{"compound": "scheelite-type YVO4", "space_group": "No. 88", "system": "interstitial C", "method": "DFT (r2SCAN)", "interstitial carbon binding energy [eV]": -3.97, "partial atomic volume of a single added C atom [Å^3]": 15.4, "total magnetic moment of the cell with one extra C atom relative to the pristine cell [μ_B]": 2}
{"compound": "Sr2N", "space_group": "R-3m", "system": "no spin", "method": "DFT (r2SCAN)", "average volume per atom [Å³/atom]": 30}
{"compound": "Mo11RhSi24", "space_group": "P1", "method": "r2SCANh", "average volume per atom [Å³/atom]": 13}
{"compound": "Y2Si3", "space_group": "No. 44", "method": "DFT (r2SCAN)", "net spin moment [μB/atom]": 0.0}
{"compound": "YTaGe", "space_group": "P4/nmm", "method": "r2SCAN+rVV10", "shear modulus μ [GPa]": 63, "Young modulus [GPa]": 160}
{"compound": "HfTaFe4", "space_group": "No. 164", "method": "DFT (r2SCAN)", "ΔEf [eV atom⁻¹]": -0.2}
{"compound": "Fe2Pt3Al (1 3 1)", "space_group": "No. 65", "method": "DFT (r2SCAN)", "workfunction [eV]": 4.9}
{"compound": "cubic perovskite LaCuO3", "method": "r2SCAN+U", "shear modulus μ [GPa]": 111, "Young modulus [GPa]": 278}
{"compound": "Ca3Al3N5", "space_group": "No. 2", "method": "DFT (r2SCAN)", "volumetric mass density [g/cm^3]": 3.10, "energy above the lowest-energy combination of other phases [meV per atom]": -6, "energy of cohesion [eV atom⁻¹]": 5.12}
{"compound": "CsGaP", "space_group": "No. 71", "method": "HSEsol", "net spin moment [μB/atom]": 0.0}
{"compound": "La4N3S", "space_group": "No. 166", "method": "hybrid DFT (HSE06)", "theoretical E_gap [eV]": 0.0}
{"compound": "Zr2Ga3 (1 0 0)", "space_group": "No. 43", "method": "the study of adsorption in BEEF-vdW (on RPBE's structures)", "BEEF-vdW ensemble spread of the H* binding energy [eV]": 0.07}
{"compound": "FeTi16Sn3O40", "space_group": "No. 1", "method": "DFT (r2SCAN)", "shear modulus μ [GPa]": 96, "Young modulus [GPa]": 248}
{"compound": "MgSnP2", "space_group": "No. 122", "method": "hybrid DFT (HSE06)", "net spin moment [μB/atom]": 0.0}
{"compound": "In3GaSb4", "space_group": "I-42m", "system": "(102) surface", "method": "r2SCAN+rVV10", "γ_surf [J/m^2]": 0.6}
{"compound": "Ca3MgO4", "space_group": "No. 221", "method": "DFT (r2SCAN)", "volumetric mass density [g/cm^3]": 3.37, "energy above the lowest-energy combination of other phases [meV per atom]": 113, "energy of cohesion [eV atom⁻¹]": 5.46}
{"compound": "Ba5O4", "space_group": "No. 87", "method": "r2SCAN+rVV10", "ΔEf [eV atom⁻¹]": -2.5}
{"compound": "CsAgSe4", "space_group": "P212121", "method": "r2SCAN+rVV10", "shear modulus μ [GPa]": 11, "Young modulus [GPa]": 27}
{"compound": "BiInTe", "space_group": "No. 164", "method": "DFT (r2SCAN)", "average volume per atom [Å³/atom]": 38}
{"compound": "Ba2LaAg5S6 (1 0 -1)", "space_group": "No. 12", "method": "r2SCAN+rVV10", "γ_surf [J/m^2]": 0.7}
{"compound": "ordered Ba0.5Sr0.5TiO3", "space_group": "No. 107", "system": "native Sr interstitial", "method": "a hydrogen-like model (on r2SCAN's band mass)", "remark": "a hydrogen-like estimate", "HSE06 donor ionization energy [eV]": 0.00, "deepest defect level from the nearest band edge (HSE06) [eV]": 0.00}
{"compound": "YPd3S4", "space_group": "No. 223", "method": "DFT (r2SCAN)", "net spin moment [μB/atom]": 0.0}
{"compound": "MgZrO3", "space_group": "No. 148", "method": "G0W0 with the Bethe-Salpeter equation (from r2SCAN)", "theoretical G0W0+BSE optical gap [eV]": 5.97, "lowest direct exciton energy (G0W0+BSE) [eV]": 5.98, "theoretical excitonic binding energy entering the optical bandgap [eV]": 1.06}
{"compound": "CdC6O4N2H2", "space_group": "No. 14", "method": "r2SCAN+rVV10", "bulk modulus K [GPa]": 27}
{"compound": "Ni2SiTe2", "space_group": "No. 194", "method": "r2SCAN+rVV10", "ΔEf [eV atom⁻¹]": -0.3}
{"compound": "Ge2V2O7", "space_group": "No. 15", "method": "r2SCAN+U", "average volume per atom [Å³/atom]": 13}
{"compound": "ScTeBr", "space_group": "Pmmn", "method": "hybrid DFT (HSE06)", "theoretical Eg^dir [eV]": 1.32, "theoretical band gap with SOC [eV]": 1.10}
{"compound": "Ti6BeTe2", "space_group": "No. 189", "method": "DFT (r2SCAN)", "bulk modulus K [GPa]": 119}
{"compound": "In2SbP", "space_group": "I-42d", "system": "(110) surface", "method": "DFT (r2SCAN)", "γ_surf [J/m^2]": 0.6}
{"compound": "BaZnF4", "space_group": "No. 36", "method": "hybrid DFT (HSE06)", "theoretical Eg^dir [eV]": 7.14}
{"compound": "Mg27PoSe26 (2 1 0)", "space_group": "No. 225", "method": "DFT (r2SCAN)", "remark": "perhaps lowered by a distortion", "γ_surf [J/m^2]": 0.5}
{"compound": "ZnGeSbAs", "space_group": "No. 9", "method": "hybrid DFT (HSE06)", "theoretical Eg^dir [eV]": 0.77, "theoretical band gap with SOC [eV]": 0.64}